MgSnO2 in P4mm was studied in HSE06@PBE, where its calculated smallest direct gap equals 2.783 eV.
Within MACE-MPA-0 (machine-learned potential), GeSi2O6 in C222 (under biaxial strain of +2.4% in the (100) plane) is found to have an energy relative to the unstrained cell of 9.366 meV/atom and a mean in-plane stress, positive in tension of 4.168 GPa.
Ga2BiCl in P-6m2 (on the lattice of Ga2SbCl) was studied in rev-vdW-DF2, where its mean distance to the nearest neighbour equals 2.658 Å and its mean distance from the Bi site to its 3 nearest neighbours equals 2.835 Å.
Within PET-MAD-S 1.6 (machine-learned potential), Li2GeWO6 in P4/m is found to have a shear modulus (Hill average) of 110.9 GPa, a Young's modulus (Hill average) of 272.4 GPa, an elastic constant C11 of 281.4 GPa, an elastic constant C12 of 110.2 GPa, an elastic constant C13 of 71.79 GPa and an elastic constant C33 of 449.5 GPa.
Within LDA, WMoSe2Te2 in P3m1 (under biaxial strain of +2.25% in the (0001) plane) is found to have a calculated band gap of 0.2 eV.
YB6 in Pm-3m was studied in r2SCAN, where its volume equals 10 Å³ per atom.
NbW2TiSe8 in Pmm2 was studied in MS2, where its density of states within about 0.4 eV of the Fermi level equals 0.492 states/eV per atom.
When unstrained Se (trigonal, P3121) is measured, the highest zone-centre phonon is 237 cm⁻¹ (A1 Raman). Within PBEsol+D3, trigonal Se (under biaxial strain of +1.6% in the (0001) plane) (remark: without LO-TO splitting) is found to have a highest zone-center phonon frequency of 203 cm⁻¹.
Within SevenNet-l3i5 (machine-learned potential), GeZr2O6 in C2 (remark: doubtful) is found to have a shear modulus (Hill average) of 14.40 GPa, a Young's modulus (Hill average) of 40.42 GPa, a Poisson's ratio (Hill average) of 0.403, a longitudinal speed of sound in a polycrystal of 5.617 km/s, a transverse speed of sound in a polycrystal of 2.265 km/s and an elastic Debye temperature of 268.2 K.
Within LDA, MnFePtPd5 in Pmmm is found to have a calculated band gap of 0.0 eV.
calcite LuBO3 in R-3c (-1% biaxial strain in the (0001) plane) was studied in r2SCAN, where its hole mass (harmonic mean over directions) equals 1.318 m_e, its energy relative to the unstrained cell equals 2.479 meV/atom and its mean in-plane stress, positive in tension equals -2.996 GPa.
PtCoSi4 in R-3m was studied in PBE, where its density of states within about 0.2 eV of the Fermi level equals 0.197 states/eV per atom.
Within rev-vdW-DF2, FeO4 in C2/c (at the lattice parameters of RuO4) (remark: doubtful) is found to have a hole mass (harmonic mean over directions) of 3.517 m_e.
Within HSE06@PBE, a sheet of GePH6F (remark: doubtful) is found to have an electron affinity of 2.7 eV.
Within PBE, Cd3S2Se in P3m1 (-1% biaxial strain in the (0001) plane) is found to have a lowest optical phonon at the zone centre (negative if imaginary) of 34.18 cm⁻¹.
Within PBEsol, Pb3Bi2 in P-3m1 (remark: doubtful) is found to have a density of states within about 0.2 eV of the Fermi level of 0.378 states/eV per atom.